First-principles data

crystal, symmetry, system, method, remark, top optical phonon [cm⁻¹]
Ag2CO3, P21/m, +0.75% shear strain between [001] and [010], PET-OMat-S+D3(BJ) (machine-learned potential), without LO-TO splitting, 1482
Nb₃MoRu₂, #65, -, HISS, without LO-TO splitting, 272
Pt₈Sn, #139, -, DFT (r2SCAN), without LO-TO splitting, 175
EuIrCuZn, #160, -, hybrid DFT (HSE06), without LO-TO splitting, 230
ordered Hg₀.₂₅Cd₀.₇₅S₀.₂₅Te₀.₇₅, #160, -, DFT (r2SCAN), without LO-TO splitting, 262
Na2CdHfSe2Te2, Fmm2, -, hybrid DFT (HSE06), without LO-TO splitting, 227
CsCl-type MnRh, -, +2.4% equibiaxial strain in (110), HSEsol, without LO-TO splitting, 234
ordered Ga₀.₂₅In₀.₅Al₀.₂₅N, #65, -, SevenNet-0 (machine-learned potential), without LO-TO splitting, 623
ordered Sc₀.₂₅Ga₀.₂₅Al₀.₅N, #25, -, PET-OMat-S (machine-learned potential), without LO-TO splitting, 684
In₅N₄Sb, #82, -, GFN1-xTB (tight binding), without LO-TO splitting, 448
Ba₂TeI₂, #166, -, rVV10, without LO-TO splitting, 118
In₇P₄As₂Sb, #160, -, DFT (r2SCAN), without LO-TO splitting, 325
ordered BaTe₀.₆S₀.₂Se₀.₂, #8, [001]–[010] shear strain: +5.4%, hybrid DFT (HSE06), without LO-TO splitting, 182
ordered Ga₀.₅In₀.₅P₀.₅Sb₀.₅, #24, -, DFT (r2SCAN), without LO-TO splitting, 319
ordered Ca₂NCl₀.₅I₀.₅, #166, "ε_biax = +2.4% in the (112̄0) plane, all other strains zero", DFT (r2SCAN), without LO-TO splitting, 475
K₂PbGeBr₆, #146, pressure: 3 GPa, DFT (PBEsol), without LO-TO splitting, 178
RuSe₂, #136, -, hybrid DFT (HSE06), without LO-TO splitting, 293
PtNi₅, #187, -1.5% equibiaxial strain in (0001), MEAM (force field), without LO-TO splitting, 294
Ag2Ga2SeSTe2, C2, +1% biaxial strain in the (001) plane, DFT (PBEsol), without LO-TO splitting, 307
Ca₂PdNiZn, #44, pressure: 20 GPa, DFT (r2SCAN), without LO-TO splitting, 300
Sr₂RuN₂, #139, -, PET-MAD-S 1.6 (machine-learned potential), without LO-TO splitting, 797
ordered CdSe₀.₅Te₀.₅, #156, -, MACE-MPA-0 (machine-learned potential), without LO-TO splitting, 172
CaYSeS, #160, [0001]–[11̄00] shear strain: +1.2%, DFT (PBEsol), without LO-TO splitting, 284
Ta2NbN3, Amm2, -, SevenNet-0 (machine-learned potential), without LO-TO splitting, 571